| crystal | system | functional | remark | result |
|---|---|---|---|---|
| isolated slab of 8 cation layers cleaved from bulk α-Al2O3 (corundum, R-3c) along the (01-12) plane | indexed on a 4.8 × 4.8 × 13.0 Å cell, with 1 HCl taken up on each face per 24 Å² cell | r2SCAN+rVV10 | not checked against measurements | average bond length of surface Cl bonded to 1 cation 2.21 Å; average Bader charge of surface Cl bonded to 1 cation -0.79 e; average bond length of 3-fold coordinated surface O 1.83 Å; average q_Bader of surface O bound to 3 cations -1.64 e; average bond length of 4-fold coordinated surface O 1.92 Å; average q_Bader of surface O bound to 4 cations -1.68 e |
| unsupported (100) slab of rutile TiO2 (space group P42/mnm) containing 6 cation layers | 2×2 cell, with 3 HCl taken up on each face per 54 Å² cell | r2SCAN+rVV10 | not checked against measurements; sensitive to the arrangement of H | mean bond length of Cl bound to 1 cation (at the face with the higher vacuum level) 2.33 Å; mean Bader charge of Cl bound to 1 cation (at the face with the higher vacuum level) -0.58 e; mean bond distance from Cl to its 2 nearest-neighbor cations at the surface where the vacuum level is higher 2.42 Å; avg. Cl Bader charge (bound to 2 cations, higher-E_vac face) -0.58 e; mean bond distance from O to its 2 nearest-neighbor cations at the surface where the vacuum level is higher 1.83 Å; avg. O Bader charge (bound to 2 cations, higher-E_vac face) -1.06 e |
| substrate-free ZrO2 film 8 cation layers thick, cut parallel to the (112) plane of the tetragonal P42/nmc crystal | indexed on a 3.6 × 3.6 × 5.2 Å cell, with 1 HCl taken up on each face per 37 Å² cell | r2SCAN+rVV10 | not checked against measurements; it may have no barrier to the lower form; sensitive to the arrangement of H; only metastable | mean bond length of Cl bound to 1 cation (at the face with the lower vacuum level) 2.43 Å; mean Bader charge of Cl bound to 1 cation (at the face with the lower vacuum level) -0.68 e; average M–O_3c bond length at the lower-vacuum-level surface 2.10 Å; mean net Bader charge of O with 3 nearest-neighbor cations at the face with the lower E_vac -1.30 e; average bond distance d_avg on the lower-vacuum-level face for OH coordinated by 1 cation 1.91 Å; mean net charge per OH from Bader analysis (bound to 1 cation, lower-vacuum-level face) -0.60 e |
| free-standing fluorite-type CeO2 (Fm-3m) nanosheet with (110) faces and 8 cation layers | with 1 × (O replaced by 2 Cl) on each face per 42 Å² cell | r2SCAN+rVV10 | not checked against measurements | average bond length of surface Cl bonded to 1 cation 2.57 Å; average Bader charge of surface Cl bonded to 1 cation -0.59 e; average bond length of 3-fold coordinated surface Cl 2.92 Å; average q_Bader of surface Cl bound to 3 cations -0.67 e; average bond length of 3-fold coordinated surface O 2.25 Å; average q_Bader of surface O bound to 3 cations -1.12 e |
| polar o-phase (Pca21) HfO2 (001) film with 6 layers of metal ions and vacuum on both sides | polar axis c, with 1 × (O replaced by 2 Cl) on each face per 26 Å² cell, faces named by its polarization as cut | r2SCAN+rVV10 | not checked against measurements; the film left that phase as it relaxed, and what it became depends on the search | mean bond length of Cl bound to 1 cation (at the polarization's negative face) 2.38 Å; mean Bader charge of Cl bound to 1 cation (at the polarization's negative face) -0.62 e; average bond length of 2-fold coordinated Cl at the negative polar surface 2.52 Å; average Bader charge of Cl bonded to 2 cations at the negative polar face -0.64 e; average bond length of 2-fold coordinated O at the negative polar surface 1.92 Å; average Bader charge of O bonded to 2 cations at the negative polar face -1.19 e |
| free-standing (111) slab of monoclinic (P21/c) Hf0.5Zr0.5O2 with 5 cation layers | Hf and Zr in alternate planes, with 3 HCl taken up on each face per 49 Å² cell | r2SCAN+rVV10 | not checked against measurements; sensitive to the arrangement of H | mean bond length of Cl bound to 1 cation (at the face with the higher vacuum level) 2.47 Å; mean Bader charge of Cl bound to 1 cation (at the face with the higher vacuum level) -0.66 e; mean bond distance from O to its 3 nearest-neighbor cations at the surface where the vacuum level is higher 2.09 Å; avg. O Bader charge (bound to 3 cations, higher-E_vac face) -1.30 e; mean bond distance from O to its 4 nearest-neighbor cations at the surface where the vacuum level is higher 2.20 Å; avg. O Bader charge (bound to 4 cations, higher-E_vac face) -1.35 e |
| a free-standing (-201) film of 6 cation layers cut from β (C2/m) Ga2O3 | indexed on a 12.2 × 3.0 × 5.8 Å cell, 2×1 cell, with 2 HCl taken up on each face per 45 Å² cell | r2SCAN+rVV10 | not checked against measurements | average bond length of surface Cl bonded to 1 cation 2.14 Å; average Bader charge of surface Cl bonded to 1 cation -0.58 e; average bond length of 3-fold coordinated surface O 1.89 Å; average q_Bader of surface O bound to 3 cations -1.30 e; mean surface M–(μ_3-OH) distance 2.07 Å; average Bader charge per surface OH group with 3 cation neighbors -0.65 e |
| (0001) slab in vacuum with 6 cation layers cleaved from bulk wurtzite AlN (space group P6_3mc) | 2×2 cell, with 2 × (Cl⁻ added on the positive face and H⁺ added on the negative face) per 33 Å² cell | r2SCAN+rVV10 | not checked against measurements | mean bond length of Cl bound to 1 cation (at the polarization's positive face) 2.15 Å; mean Bader charge of Cl bound to 1 cation (at the polarization's positive face) -0.83 e; average M–Cl_2c bond length on the positive polar face 2.40 Å; mean QTAIM charge of Cl with 2 nearest-neighbour cations at the polarisation's positive face -0.83 e; average M–N_4c bond length on the positive polar face 1.89 Å; mean QTAIM charge of N with 4 nearest-neighbour cations at the polarisation's positive face -2.41 e |